Calculated properties

1. Cd4 Hg1 S4 Se1 in R3m, no. 160: LAK (remark: doubtful: it includes the strain energy of another functional's geometry) E_form -0.74 eV atom⁻¹